Formula  Symmetry  System  Theory  Remark  Result
pseudomorphic Fe on Mo(110)  -  2 monolayers  r2SCAN+rVV10  -  work function Φ 4.20 eV; d_min between first-ML atoms and substrate Mo 2.58 Å; atoms-in-molecules (AIM) charge per atom of the first layer -0.05 e; magnitude of the topmost atomic layer's Hirshfeld magnetic moment per atom (spin only) 3.05 Bohr magnetons; surface d-band center vs. EF, top layer -1.16 eV
an adlayer of (CH3)3CN on Si-terminated NbSi2(10-12)  -  2.05 nm² cell  rev-vdW-DF2  the surface itself rearranges; may be far too high, as forms that rebuild the surface were set aside  Φ(θ = 4.4 nm⁻²) 3.51 eV; Bader net charge per adsorbed species (mean) at 4.4/nm² -1.33 e; Φ(θ = 4.9 nm⁻²) 3.58 eV; Bader net charge per adsorbed species (mean) at 4.9/nm² -1.31 e
pseudomorphic Ta on Au(110)  -  2 monolayers  r2SCAN+rVV10  -  work function Φ 3.96 eV; d_min between first-ML atoms and substrate Au 2.90 Å; atoms-in-molecules (AIM) charge per atom of the first layer 0.67 e; magnitude of the topmost atomic layer's Hirshfeld magnetic moment per atom (spin only) 0.36 Bohr magnetons; surface d-band center vs. EF, top layer 0.89 eV
NiSi2  Fm-3m, cubic  free-standing (110) nanofilm (thickness 0.76 nm), 4-atomic-layer-thick film  RPBE on rescaled r2SCAN geometries  this method missed its lab check on elements' work functions  work function 4.53 eV
Cp/Si-terminated TaSi2(10-12)  -  A = 2.04 nm²  rev-vdW-DF2  -  Φ(θ = 0.5 nm⁻²) 4.59 eV; Bader net charge per adsorbed species (mean) at 0.5/nm² -0.65 e; Φ(θ = 1.0 nm⁻²) 4.29 eV; Bader net charge per adsorbed species (mean) at 1.0/nm² -0.67 e; Φ(θ = 1.5 nm⁻²) 4.12 eV; Bader net charge per adsorbed species (mean) at 1.5/nm² -0.82 e
Zr atom adsorbed on divacancy-defective free-standing graphene  -  adsorption site, 70-atom periodic sheet  r2SCAN+rVV10  -  adatom-side work function 3.65 eV
molybdenum (110) surface, bare before adsorption, with 21.5 × 10¹⁴ H atoms/cm² adsorbed  -  cell area 0.84 nm²  rev-vdW-DF2//r2SCAN+rVV10  r2SCAN+rVV10 missed its lab check on level shifts  work function Φ 5.06 eV; shift in work function (ΔΦ) caused by the surface modification 0.29 eV
epitaxial Ru strained to the in-plane lattice of Co(0001)  -  1 monolayer  r2SCAN+rVV10  -  work function Φ 5.40 eV; d_min between first-ML atoms and substrate Co 2.57 Å; atoms-in-molecules (AIM) charge per atom of the first layer -0.13 e; magnitude of the topmost atomic layer's Hirshfeld magnetic moment per atom (spin only) 0.04 Bohr magnetons; surface d-band center vs. EF, top layer -1.86 eV